{"formula": "Ga₂O₃ in the amorphous state", "case": "O atom (bonded to 3 Ga at 1.81 to 2.08 Å), pristine structure from quench run 2", "xc": "r2SCAN", "remark": "such values missed their lab check; a learned potential made the glass", "¹⁷O NMR quadrupolar coupling parameter C_Q [MHz]": 5.05, "ηQ": 0.33}
{"formula": "non-crystalline In–Ga–Zn oxide with [In]:[Ga]:[Zn] = 4:2:3", "case": "O atom (bonded to 3 In and 1 Ga at 1.99 to 2.21 Å), pristine structure from quench run 4", "xc": "r2SCAN with semicore states", "remark": "such values missed their lab check; a learned potential made the glass", "¹⁷O NMR quadrupolar coupling parameter C_Q [MHz]": 2.01}
{"formula": "amorphous In-Ga oxide (In:Ga = 1:1)", "case": "O atom (bonded to 1 In and 2 Ga; to 2 In and 2 Ga without the defect; 2.76 Å from the defect) at an O vacancy holding one H (charge -1; as H on metal; the missing O was bonded to 2 In and 1 Ga; nearest metals Ga at 1.7 Å, In at 2.3 Å, In at 2.4 Å, Ga at 3.1 Å and In at 3.2 Å)", "xc": "LAK on r2SCAN geometries", "remark": "such values missed their lab check; a learned potential made the glass; metals trap two of the electrons, and in HSE06 such forms are almost never as stable as charge +1", "¹⁷O NMR quadrupolar coupling parameter C_Q [MHz]": 4.73}
{"formula": "amorphous In-Ga-Zn oxide (In:Ga:Zn = 1:3:2)", "case": "O atom (bonded to 2 Ga and 2 Zn; 3.17 Å from the defect) at an O vacancy (charge 0; the missing O was bonded to 1 In, 1 Ga and 2 Zn; nearest metals Ga at 1.5 Å, Zn at 1.5 Å, Zn at 2.3 Å, In at 2.7 Å and Ga at 3.4 Å)", "xc": "HSE06 on r2SCAN geometries", "remark": "such values missed their lab check; a learned potential made the glass; the sign means little, as η is near 1", "¹⁷O NMR quadrupolar coupling parameter C_Q [MHz]": 2.32}
{"formula": "amorphous InGaZnO4 of low density (4.75 g/cm³)", "case": "O atom (bonded to 1 In, 1 Ga and 1 Zn; to 2 In, 1 Ga and 1 Zn without the defect; 3.29 Å from the defect) at an O vacancy (charge +2; the missing O was bonded to 2 In and 2 Zn; nearest metals Zn at 1.9 Å, Zn at 2.3 Å, In at 2.3 Å, In at 3.0 Å and Zn at 3.3 Å)", "xc": "r2SCAN", "remark": "such values missed their lab check; a learned potential made the glass; the structure isn't a minimum in HSE06; includes a lasting rearrangement of the glass; the sign means little, as η is near 1", "¹⁷O NMR quadrupolar coupling parameter C_Q [MHz]": -4.50, "ηQ": 0.97}
{"formula": "non-crystalline In–Ga–Zn oxide with [In]:[Ga]:[Zn] = 1:1:4", "case": "O atom (bonded to 1 Ga and 2 Zn; 2.69 Å from the defect) at an O vacancy holding two H (charge 0; as two H on metals; the missing O was bonded to 1 In and 3 Zn; nearest metals Zn at 1.9 Å, Zn at 2.1 Å, Zn at 2.3 Å, In at 2.6 Å and Zn at 3.1 Å)", "xc": "r2SCAN", "remark": "such values missed their lab check; a learned potential made the glass", "¹⁷O NMR quadrupolar coupling parameter C_Q [MHz]": 5.15, "ηQ": 0.61}
{"formula": "non-crystalline In–Ga–Zn oxide with [In]:[Ga]:[Zn] = 1:1:2", "case": "O atom (neighbours Ga at 1.95 Å (which has 4 O), In at 2.08 Å (6 O), In at 2.12 Å (5 O), Zn at 2.43 Å (4 O); 2.47 Å from the defect) at interstitial H (charge -1; as H on metal; nearest metals Zn at 1.7 Å, Ga at 1.7 Å, Zn at 2.9 Å, Zn at 3.0 Å and In at 3.3 Å)", "xc": "HSE06 on r2SCAN geometries", "remark": "such values missed their lab check; a learned potential made the glass; usually not the lowest form at this charge; includes a lasting rearrangement of the glass", "¹⁷O NMR quadrupolar coupling parameter C_Q [MHz]": 3.47, "ηQ": 0.51}
{"formula": "non-crystalline In–Ga–Zn oxide with [In]:[Ga]:[Zn] = 3:1:2", "case": "O atom (bonded to 2 In and 1 Zn at 1.96 to 2.22 Å), pristine structure from quench run 6", "xc": "HSE06 on r2SCAN geometries", "remark": "such values missed their lab check; a learned potential made the glass; the sign means little, as η is near 1", "¹⁷O NMR quadrupolar coupling parameter C_Q [MHz]": -4.73}